DFT results

formula, space group, system, method, remark, result
Co₂B, I4/mcm, single ruthenium impurity atom, DFT-r2SCAN, it replaces Co, enthalpy of dissolution per solute atom at saturation 0.65 eV; volume change of the host lattice 4.4 Å³ per solute atom; solute magnetic moment 0.5 μB
Bi₂Ir, C2/m, -, r²SCAN+rVV10, -, formation energy -0.01 eV atom⁻¹